Task: estimate the hybrid DFT (HSE06) result for the (110) surface of Mg3AuAg2 (space group P4/mmm) (9.3 Å film) (remark: doubtful: it includes the strain energy of another functional's geometry).
Answer: surface energy γ 0.86 J m-2

Task: estimate the OFR2 result for Zn_Si in B2 cobalt monosilicide (1 in 16) (remark: doubtful: it includes the strain energy of another functional's geometry).
Answer: ΔE_sub -0.49 eV

Q: What does DFT (PBEsol) give for the (001) surface of monoclinic MgZn3O4 (space group C2/m, No. 12) (11.1 Å film)?
A: The surface energy γ is 0.70 J m-2.

Task: estimate the MS0 result for Mg5Se4Te (space group I-4m2) (remark: doubtful: it includes the strain energy of another functional's geometry).
Answer: E_form -1.30 eV/atom

Q: What does vdW-DF-cx give for a neutral Mo vacancy in Ti6MoCu (space group I4/mmm) (32-atom cell)?
A: The electronic DOS in a window of about ±0.4 eV centered on the Fermi energy is 1.345 states/eV per atom.

Q: What does DFT (r2SCAN) give for Cl_Se (next to 2 Ta and 1 W) in triclinic TaWS3Se (space group P1, No. 1) (1 in 4)?
A: The electronic DOS in a window of about ±0.4 eV centered on the Fermi energy is 0.339 states/eV per atom.

Task: estimate the DFT (PBEsol) result for the (100) surface of tetragonal CaRuRhC2 (space group I-4m2, No. 119) (7.4 Å film).
Answer: electronic DOS in a window of about ±0.2 eV centered on the Fermi energy 0.516 states/eV per atom

Q: What does HSE06+D3 give for a nanosheet of orthorhombic ZnTeMoO6 (space group P2_12_12, No. 18) (1 layer)?
A: The calculated band-gap energy is 4.33 eV.

Q: What does DFT (PBEsol) give for the (010) surface of monoclinic Zr2Ti3Ge4 (space group P2_1/c, No. 14) (10.3 Å film)?
A: The calculated band-gap energy is 0.00 eV.

Task: estimate the MACE-MPA-0 (machine-learned potential) result for monoclinic KScTeS (space group C2/m, No. 12).
Answer: Poisson's ratio (Voigt–Reuss–Hill average) 0.267, vL (polycrystal) 3.917 km s⁻¹, polycrystalline transverse sound velocity 2.208 km s⁻¹ and ΘD (elastic) 238.7 K

Q: What does r²SCAN+SOC give for monoclinic ZrAg5 (space group C2/m, No. 12) (remark: doubtful: it includes the strain energy of another functional's geometry)?
A: The E_form is 0.01 eV/atom.

Task: estimate the vdW-DF3-opt2 result for a (110) film of ZrRhCuIn (about 9 Å thick).
Answer: work function 4.21 eV

Task: estimate the MVS result for the (11-20) surface of rhombohedral CaCu3 (space group R-3m, No. 166) (8.2 Å film).
Answer: calculated band-gap energy 0.00 eV

Task: estimate the DFT (PBEsol) result for Mo_Ta in monoclinic Ba2LaTaO6 (space group C2/m, No. 12) (1 in 4).
Answer: net magnetic moment of the simulation cell (spin only) 1 Bohr magnetons and maximum local spin moment 0.515 Bohr magnetons

Task: estimate the optPBE-vdW result for the (11-20) surface of rhombohedral Cd4ZnSe5 (space group R3m, No. 160) (4.2 Å film) (remark: doubtful: it includes the strain energy of another functional's geometry).
Answer: surface energy γ 0.34 J m-2

Task: estimate the PET-OMat-S (machine-learned potential) result for rhombohedral Ag2Pt3Cu3 (space group R-3m, No. 166).
Answer: Hill shear modulus 53.29 GPa, polycrystalline Young's modulus (Hill) 143.8 GPa, elastic tensor component C11 247.0 GPa, elastic tensor component C12 120.4 GPa, elastic tensor component C13 110.1 GPa and elastic tensor component C33 251.6 GPa

Task: estimate the HISS result for the (11-20) surface of β-HCoO2 (11.4 Å film) (remark: doubtful: it includes the strain energy of another functional's geometry).
Answer: surface energy γ 1.74 J m-2

Task: estimate the MS-PBEl result for hexagonal Au2SnBi (space group P-6m2, No. 187).
Answer: electronic DOS in a window of about ±0.2 eV centered on the Fermi energy 0.454 states/eV per atom

Q: What does r²SCAN+rVV10 give for V_Rh⁰ in orthorhombic Ti2Ru3RhAl2 (space group Pmm2, No. 25) (32-atom cell)?
A: The electronic DOS in a window of about ±0.4 eV centered on the Fermi energy is 0.332 states/eV per atom.

Task: estimate the DFT (LDA) result for La substituting for Zr in ZrNbO4F (space group P2221) (1 in 4).
Answer: calculated largest spacing between adjacent energy levels near the Fermi level 3.175 eV and calculated E_gap (HOMO-LUMO) 0.000 eV

Task: estimate the DFT (PBEsol) result for tetragonal Pt5Ag4 (space group I4/mmm, No. 139).
Answer: volume 15.6 Å^3/atom

Q: What does MACE-MPA-0 (machine-learned potential) give for hexagonal Ti2RuAl3 (space group P6_3/mmc, No. 194)?
A: The E_form is -0.51 eV/atom.

Task: estimate the DFT (r2SCAN) result for a thin film exposing the (010) face of Ru2PtGa3 (about 13 Å thick ({110} on the underlying cubic axes), with Fe for the outermost Ru).
Answer: magnetic moment per atom 0.39 μB per atom

Q: What does DFT (r2SCAN) give for V_Te⁰ (site 5 of 6) in monoclinic SnGe6STe6 (space group Cm, No. 8) (42-atom cell)?
A: The avg. 1NN radial relaxation around the defect (+ outward, − inward) is -0.643 Å and the maximum host-atom displacement is 3.557 Å.

Q: What does DFT (PBEsol) give for V_Si⁰ (site 2 of 3) in a sheet of silicon arsenide (SiAs) (36-atom cell)?
A: The conduction band minimum below the vacuum level is 4.75 eV.

Q: What does SevenNet-l3i5 (machine-learned potential) give for the (100) surface of monoclinic Ir3Ni7 (space group C2/m, No. 12) (12.6 Å film)?
A: The surface energy γ is 3.23 J m-2.

Q: What does DFT (PBEsol) give for Li_Ag in tetragonal Sr2AgGa3Al4 (space group P-4m2, No. 115) (1 in 4) (remark: doubtful)?
A: The electronic DOS in a window of about ±0.4 eV centered on the Fermi energy is 0.268 states/eV per atom.

Q: What does PBEsol+DMFT give for tetragonal La2PdPtGe2N2 (space group P-4m2, No. 115)?
A: The calculated band-gap energy is 0.00 eV.

Q: What does DFT (PBEsol) give for Ba_i⁰ in trigonal Ba3ScRu2O9 (space group P-3m1, No. 164) (30-atom cell) (remark: doubtful)?
A: The electronic DOS in a window of about ±0.4 eV centered on the Fermi energy is 0.416 states/eV per atom, the net magnetic moment of the simulation cell (spin only) is 0.000 Bohr magnetons and the maximum local spin moment is 0.887 Bohr magnetons.

Q: What does HSE12s give for monoclinic Rb2ZnAsH (space group P2_1/m, No. 11)?
A: The me* is 0.39 m0.

Task: estimate the DFT (PBEsol) result for Pt12SiGe3 (space group Cm).
Answer: E_form -0.39 eV/atom

Q: What does hybrid DFT (HSE06) give for the (0001) surface of hexagonal VSn2 (space group P6_422, No. 181) (9.7 Å film) (remark: doubtful)?
A: The work function is 4.17 eV.